Simulation summary

Si diffusion along the Σ7 (321)[-111] symmetric tilt grain boundary in bcc W | RPBE (remark: the same calculation in r2SCAN missed its lab check) | segregation energy referenced to the solute's lowest-energy site in bulk W (negative values favor segregation): -1.19 eV